orthorhombic TaThLaO6 [Cmc2_1, #36] by r²SCAN -> net magnetization 0.0 μB/atom
rhombohedral LiRb3Sb4O12 [R3, #146] by r²SCAN -> density ρ 4.73 g/cm3, formation energy with respect to competing phases 16 meV atom⁻¹, cohesive energy (E_coh) 4.16 eV atom⁻¹
rhombohedral NbBiBa2O6 [R-3, #148] by r²SCAN (remark: the crystal is unstable) -> ΔE for O2 release 3.73 eV per molecule
Na2CuAs [Cmcm] by r²SCAN -> average volume per atom 21 Å^3/atom
TaV3O6 [R3] by r²SCAN+U -> net magnetization 0.2 μB/atom
monoclinic Mn4Cu2Ba3S8 [C2/m, #12] by r²SCAN -> average volume per atom 23 Å^3/atom
tetragonal PtNiMg2 [I4/mmm, #139] by r²SCAN -> average volume per atom 15 Å^3/atom
orthorhombic CuY2O4 [Cmce, #64] by GGA-PBEsol -> density ρ 5.91 g/cm3, DOS at the Fermi level 0.13 per eV per atom